monoclinic CrAgGeS4 (space group C2/m)
functional: r2SCAN meta-GGA
ρ: 4.02 g/cc
formation energy with respect to competing phases: 27 meV atom⁻¹
cohesion energy: 3.72 eV/atom

NaCaNbS4 (space group Pnma)
functional: HSE06 hybrid DFT
calculated bandgap: 3.17 eV